DFT results

Formula & System & Theory & Remark & Ground-state S partial charge from intrinsic atomic orbitals [e] \\
\hline
SiO$_{2}$-covered Si(110) & added S atom (bonded to 1 H at 1.34 Å and 1 Si at 2.11 Å with an angle of 95°; 2.8 Å into the amorphous SiO2 from the interface) at a Si dangling bond (backed by two O and one Si) with added SH (charge 0; 2.1 Å into the amorphous SiO2 from the interface) in a stack & HSE06 & one small model of the interface & -0.28 \\